ωB97M-V/SMD//B3LYP-D4 run on the third transition state in the aqueous cleavage of the Si-Ge bond of Si(OH)3-GeH3 (a cluster model of SiGe) by HF with H3O⁺, 3 further explicit waters, etchant at 1 mol/L, its parts already together, associative path; at this point: 2 H transfers finished: central Si atomic charge (IAO) = 2.01 e, IAO charge q(Ge) of the leaving atom = -0.19 e